Computed values

transition-state theory on HSE06-D3(BJ)//r2SCAN+rVV10 gives MoO2Cl2 adsorbed on a full inhibitor layer of (dimethylamino)trimethylsilane (bound by SiMe3(NMe2) + H* → SiC3H9* + C2H7N; 2.8 per nm²) on amorphous SiO2 with 4.1 OH per nm² (1.45 nm² cell, gas at 10 Pa) (remark: not checked against measurements; one patch of a glass that a learned potential made; the slab has a lower form; with estimated vibrations) a log10 of the equilibrium site occupancy (fraction of sites) by the intact molecule at 400 °C, neglecting reactions of -8.9.
r2SCAN predicts that an O atom (bonded to 1 In, 1 Ga and 1 Zn; 3.02 Å from the defect) at an O vacancy holding two H (charge +2; as one H on metal and a hydroxyl; the missing O was bonded to 2 Ga and 1 Zn; nearest metals Ga at 2.0 Å, Zn at 2.1 Å, Ga at 2.5 Å, Ga at 3.1 Å and In at 3.4 Å) in non-crystalline InGaZnO₄ (remark: such values missed their lab check; a learned potential made the glass) has a ¹⁷O quadrupolar coupling constant C_Q of 3.90 MHz and an asymmetry parameter of the nuclear quadrupole interaction of 0.42.